{"compound": "hydroxylated (101) surface of α-cristobalite SiO2, 4.9 OH nm⁻², all single silanols", "system": "reaction O-Hf(OMe)3* + H2O + H2O → O-Hf(OH)(OMe)2* + MeOH + H2O (co-reactant's ligand exchange; following O-H* + Hf(OMe)4 → O-Hf(OMe)3* + MeOH; the grafted Hf is bonded to one O and one OH of the surface), 1.63 nm² surface cell", "method": "rev-vdW-DF2//r2SCAN+rVV10", "remark": "not checked against measurements", "binding energy of both co-adsorbed molecules before reaction, negative if bound [eV]": -1.69, "reaction energy with both reactants and products at infinite separation [eV]": 0.04, "reaction energy from separated reactants to adsorbed products, before desorption [eV]": -1.37, "desorption energy E_des of both volatile products [eV]": 1.40}
{"compound": "Si0.5Ge0.5(100)-(2×1) with its dimer atoms each bearing one H", "system": "etch step (*Ge)2(*SiH)GeH + HF(g) + HF(g) → (*Ge)2(*SiH)GeF + HF(g) + H2(g) (HF replacing H, with a second HF as the proton's relay), 1.22 nm² surface cell", "method": "HSE06-D3(BJ)//r2SCAN+rVV10", "remark": "not checked against measurements; one random arrangement of the alloy", "E_ads of both molecules together before reaction (negative if bound) [eV]": -0.50, "energy of the separated products relative to the separated reactants [eV]": -0.21, "reaction energy from the separated reactants to the adsorbed products, before desorption [eV]": -0.71, "desorption energy (E_des) of both product molecules [eV]": 0.49}
{"compound": "Si(100)-(2×1) bearing one H and one OH per dimer, with the OH groups lined up along one side of the row", "system": "etch step (*Si)2(*SiH)Si(OH) + HF(g) + HF(g) → (*Si)2(*SiH)SiF + HF(g) + H2O(g) (HF replacing OH, with a second HF as the proton's relay), 1.18 nm² surface cell", "method": "r2SCAN+rVV10", "remark": "not checked against measurements", "E_ads of both molecules together before reaction (negative if bound) [eV]": -1.19, "energy of the separated products relative to the separated reactants [eV]": -0.35, "reaction energy from the separated reactants to the adsorbed products, before desorption [eV]": -1.25, "desorption energy (E_des) of both product molecules [eV]": 0.90}
{"compound": "hydroxylated anatase TiO2(001), with 4.7 terminal OH per nm²", "system": "etch step *Ti + *OH + HCl(g) + H2O(g) → *Ti-Cl + H2O(g) + H2O(g) (HCl turning OH into H2O, with H2O as the proton's relay), 1.28 nm² cell", "method": "r2SCAN+rVV10", "remark": "not checked against measurements", "E_ads of both molecules together before reaction (negative if bound) [eV]": -1.18, "energy of the separated products relative to the separated reactants [eV]": -0.06, "reaction energy from the separated reactants to the adsorbed products, before desorption [eV]": -1.62, "desorption energy (E_des) of both product molecules [eV]": 1.55}
{"compound": "β-Si3N4 (0001) surface with NH2 and NH densities of 6.0 and 6.0 nm⁻², respectively", "system": "reaction N-BCl2* + NH3 + NH3 → N-BCl(NH2)* + NH3·HCl (co-reactant's ligand exchange; following N-H* + BCl3 → N-BCl2* + HCl; the grafted B is bonded to one NH of the surface), 1.50 nm² surface cell", "method": "ωB97M-V//r2SCAN+rVV10", "remark": "not checked against measurements", "binding energy of both co-adsorbed molecules before reaction, negative if bound [eV]": -1.34, "reaction energy from separated reactants to adsorbed products, before desorption [eV]": -1.40}
{"compound": "H-terminated Ge(100)-(2×1) (one H per dimer atom)", "system": "etch step (*Ge)2(*GeH)GeH + HF(g) + NH3(g) → (*Ge)2(*GeH)GeF + H2(g) + NH3(g) (HF replacing H, with NH3 as the proton's relay), 1.28 nm² surface cell", "method": "RPBE//r2SCAN+rVV10", "remark": "not checked against measurements", "energy of co-adsorption of both molecules prior to reaction (exothermic negative) [eV]": -0.17, "E_rxn (non-interacting products minus non-interacting reactants) [eV]": -0.32, "reaction energy from separated reactants to adsorbed products [eV]": -0.20, "combined desorption energy of the two volatile products [eV]": -0.12}